At the scalar-relativistic r2SCAN level, an isolated neutral Ne–V atom pair (lowest electronic state found, the interaction energy over the bare nuclei's repulsion) (remark: not checked against measurements; r2SCAN's free V atom has a configuration that isn't the lowest in CCSD(T)) shows a screening function (0.7 Å apart) of 0.0348, a screening function (0.8 Å apart) of 0.0253, a screening function (0.9 Å apart) of 0.0189, a screening function (1 Å apart) of 0.0141, a screening function (1.1 Å apart) of 0.0101 and a screening function (1.2 Å apart) of 0.00708.
According to scalar-relativistic r2SCAN, an isolated neutral Mg–Bi atom pair (lowest electronic state found, the interaction energy over the bare nuclei's repulsion) (remark: not checked against measurements) has a screening function (0.25 Å apart) of 0.164, a screening function (0.3 Å apart) of 0.127, a screening function (0.35 Å apart) of 0.100, a screening function (0.4 Å apart) of 0.0803, a screening function (0.45 Å apart) of 0.0648 and a screening function (0.5 Å apart) of 0.0526.
According to scalar-relativistic r2SCAN, an isolated neutral Ar–Ge atom pair (lowest electronic state found, the interaction energy over the bare nuclei's repulsion) (remark: not checked against measurements) has a screening function (1.8 Å apart) of 0.000874, a screening function (2 Å apart) of 0.000428, a screening function (2.2 Å apart) of 0.000194, a screening function (2.4 Å apart) of 7.43e-05, a screening function (2.6 Å apart) of 1.58e-05 and a screening function (2.8 Å apart) of -1.01e-05.
According to scalar-relativistic r2SCAN, an isolated pair of neutral Ca and Fe atoms (lowest electronic state found, the interaction energy over the bare nuclei's repulsion) (remark: not checked against measurements) has a screening function (1.8 Å apart) of 0.000108, a screening function (2 Å apart) of -2.03e-05 and a screening function (2.2 Å apart) of -0.000151.
At the scalar-relativistic r2SCAN level, an isolated neutral Ir–Hg atom pair (lowest electronic state found, the interaction energy over the bare nuclei's repulsion) (remark: not checked against measurements) shows a screening function (0.45 Å apart) of 0.0409, a screening function (0.5 Å apart) of 0.0315, a screening function (0.6 Å apart) of 0.0196, a screening function (0.7 Å apart) of 0.0127, a screening function (0.8 Å apart) of 0.00847 and a screening function (0.9 Å apart) of 0.00573.
At the scalar-relativistic r2SCAN level, an isolated neutral Co–Y atom pair (lowest electronic state found, the interaction energy over the bare nuclei's repulsion) (remark: not checked against measurements) shows a screening function (0.6 Å apart) of 0.0376, a screening function (0.7 Å apart) of 0.0245 and a screening function (0.8 Å apart) of 0.0155.
According to scalar-relativistic r2SCAN, an isolated neutral Na–Ca atom pair (lowest electronic state found, the interaction energy over the bare nuclei's repulsion) (remark: not checked against measurements) has a screening function (0.9 Å apart) of 0.0249, a screening function (1 Å apart) of 0.0196, a screening function (1.1 Å apart) of 0.0152, a screening function (1.2 Å apart) of 0.0116, a screening function (1.3 Å apart) of 0.00875 and a screening function (1.4 Å apart) of 0.00664.
According to scalar-relativistic r2SCAN, an isolated neutral Sc–Ta atom pair (lowest electronic state found, the interaction energy over the bare nuclei's repulsion) (remark: not checked against measurements; lacks spin-orbit coupling, which matters here) has a screening function (1 Å apart) of 0.00603, a screening function (1.1 Å apart) of 0.00414, a screening function (1.2 Å apart) of 0.00283, a screening function (1.3 Å apart) of 0.00188, a screening function (1.4 Å apart) of 0.00118 and a screening function (1.5 Å apart) of 0.000696.
At the scalar-relativistic r2SCAN level, an isolated neutral Y–I atom pair (lowest electronic state found, the interaction energy over the bare nuclei's repulsion) (remark: not checked against measurements) shows a screening function (0.8 Å apart) of 0.0166, a screening function (0.9 Å apart) of 0.0119, a screening function (1 Å apart) of 0.00878, a screening function (1.1 Å apart) of 0.00662, a screening function (1.2 Å apart) of 0.00501 and a screening function (1.3 Å apart) of 0.00378.
At the scalar-relativistic r2SCAN level, an isolated neutral S–Fe atom pair (lowest electronic state found, the interaction energy over the bare nuclei's repulsion) (remark: not checked against measurements) shows a screening function (0.2 Å apart) of 0.266, a screening function (0.25 Å apart) of 0.210, a screening function (0.3 Å apart) of 0.165, a screening function (0.35 Å apart) of 0.131, a screening function (0.4 Å apart) of 0.104 and a screening function (0.45 Å apart) of 0.0840.
According to scalar-relativistic r2SCAN, an isolated neutral Rh–Pt atom pair (lowest electronic state found, the interaction energy over the bare nuclei's repulsion) (remark: not checked against measurements; lacks spin-orbit coupling, which matters here) has a screening function (1.1 Å apart) of 0.00338, a screening function (1.2 Å apart) of 0.00229, a screening function (1.3 Å apart) of 0.00154, a screening function (1.4 Å apart) of 0.000992, a screening function (1.5 Å apart) of 0.000614 and a screening function (1.6 Å apart) of 0.000354.
At the scalar-relativistic r2SCAN level, an isolated neutral As–Ta atom pair (lowest electronic state found, the interaction energy over the bare nuclei's repulsion) (remark: not checked against measurements) shows a screening function (0.8 Å apart) of 0.0111 and a screening function (0.9 Å apart) of 0.00764.